Simulation summary

[PET-MAD-S 1.6 (machine-learned potential)] orthorhombic Ag₄PtPd₃ (C222, #21): bulk modulus K = 132 GPa